* Ca5Pt2Bi (I4/mcm), interstitial H: PBE binding energy (BE) of one additional H atom 0.74 eV, relaxation volume of one H interstitial -7.4 Å^3, ΔM_tot of the cell on adding one H atom 0.00 μ_B
* MoSi2-type Zr2Pd (I4/mmm), interstitial H: r2SCAN binding energy (BE) of one additional H atom 0.74 eV, relaxation volume of one H interstitial 3.1 Å^3, ΔM_tot of the cell on adding one H atom 0.00 μ_B
* Ca2Pd2Cd (Immm), interstitial H: r2SCAN binding energy (BE) of one additional H atom 0.26 eV, relaxation volume of one H interstitial 6.9 Å^3, ΔM_tot of the cell on adding one H atom 0.00 μ_B
* B2 Ho1 Mo1 Si1 (P21/m), interstitial hydrogen (H_i): r2SCAN (remark: 4f moments left out) binding energy (BE) of one additional H atom -0.21 eV, relaxation volume of one H interstitial 0.6 Å^3, ΔM_tot of the cell on adding one H atom 0.00 μ_B
* As4 Mg1 Sc2 Zr1 (R3m), interstitial hydrogen (H_i): r2SCAN binding energy (BE) of one additional H atom -0.49 eV, relaxation volume of one H interstitial 2.0 Å^3, ΔM_tot of the cell on adding one H atom 0.00 μ_B
* HfVMoGa4 (I-4m2), interstitial H: r2SCAN binding energy (BE) of one additional H atom -0.57 eV, relaxation volume of one H interstitial 2.5 Å^3, ΔM_tot of the cell on adding one H atom 0.02 μ_B
* Cu2 Sc1 Si2 (I4/mmm), interstitial hydrogen (H_i): BEEF-vdW binding energy (BE) of one additional H atom -1.11 eV, relaxation volume of one H interstitial 2.5 Å^3, ΔM_tot of the cell on adding one H atom 0.00 μ_B
* Tm5Pd2Sb (I4/mcm), interstitial H: r2SCAN (remark: 4f moments left out) binding energy (BE) of one additional H atom 1.06 eV, relaxation volume of one H interstitial 1.2 Å^3, ΔM_tot of the cell on adding one H atom 0.00 μ_B
* Co1 Ge3 U1 (I4mm), interstitial hydrogen (H_i): r2SCAN binding energy (BE) of one additional H atom -0.49 eV, relaxation volume of one H interstitial 3.3 Å^3, ΔM_tot of the cell on adding one H atom 0.08 μ_B
* Ni3 Sc1 (P63/mmc), interstitial hydrogen (H_i): r2SCAN binding energy (BE) of one additional H atom 0.46 eV, relaxation volume of one H interstitial 2.2 Å^3, ΔM_tot of the cell on adding one H atom -0.79 μ_B
* Lu2YPt (Pnma), interstitial H: BEEF-vdW binding energy (BE) of one additional H atom 0.73 eV, relaxation volume of one H interstitial 3.6 Å^3, ΔM_tot of the cell on adding one H atom 0.00 μ_B
* Tb2Ni2Cd (P4/mbm), interstitial H: r2SCAN (remark: 4f moments left out) binding energy (BE) of one additional H atom 0.50 eV, relaxation volume of one H interstitial 2.3 Å^3, ΔM_tot of the cell on adding one H atom 0.00 μ_B
* half-Heusler LiAlSi, interstitial hydrogen (H_i): r2SCAN binding energy (BE) of one additional H atom -1.31 eV, relaxation volume of one H interstitial 9.2 Å^3, ΔM_tot of the cell on adding one H atom 0.00 μ_B
* La3 Ni4 (Immm), interstitial hydrogen (H_i): r2SCAN binding energy (BE) of one additional H atom 0.58 eV, relaxation volume of one H interstitial 7.7 Å^3, ΔM_tot of the cell on adding one H atom 0.00 μ_B
* Lu1 Pt1 Y2 (Pna21), interstitial hydrogen (H_i): r2SCAN binding energy (BE) of one additional H atom 1.01 eV, relaxation volume of one H interstitial 2.7 Å^3, ΔM_tot of the cell on adding one H atom -0.97 μ_B
* Rh3 Si5 Tb2 (C2/c), interstitial hydrogen (H_i): r2SCAN (remark: 4f moments left out) binding energy (BE) of one additional H atom -0.46 eV, relaxation volume of one H interstitial 3.5 Å^3, ΔM_tot of the cell on adding one H atom 0.00 μ_B